Within r2SCAN+rVV10, a surface Hf atom (bonded to 3 O and 4 F, and to O of the adsorbate; 2.2 Å below the adsorbate-free surface's top heavy atom) beside intact adsorbed W(CO)6 on fluorinated m-HfO2(-111) at a coverage of 18.3 F atoms nm⁻² (coverage 0.76 per nm²) (remark: the surface is metastable, as it has a lower form; a bond of the surface opens) is found to have a distance from Hf to its nearest bonded O neighbour of 1.95 angstrom, a length of the longest hafnium–oxygen bond of 2.26 angstrom, a distance from Hf to its nearest bonded F neighbour of 2.04 angstrom, a length of the longest hafnium–fluorine bond of 2.38 angstrom and a hafnium–oxygen bond distance to the adsorbate of 2.43 angstrom.